Computed values

| formula | system | method | remark | BE(Ru 3d5/2) relative to the Fermi edge with single-line experimental calibration [eV] | Ru 3d5/2 binding energy shift relative to the substrate peak [eV] | ΔBE_initial(Ru 3d5/2) vs. substrate peak [eV] | final-state component of the Ru 3d5/2 CLS (referenced to the substrate line) [eV] |
|---|---|---|---|---|---|---|---|
| bare Ru(0001) | Ru atom (bonded to 7 C, and to 3 Ru of the surface) of intact adsorbed tricarbonyl(2,3-dimethylbutadiene)ruthenium, coverage 0.99 per nm² | r²SCAN ΔSCF on r²SCAN+rVV10 geometries | its lab check passed, but had no case like this; at best metastable, as a reacted form is lower; less sure for a transition metal in a compound | 280.61 | 0.62 | 0.10 | 0.52 |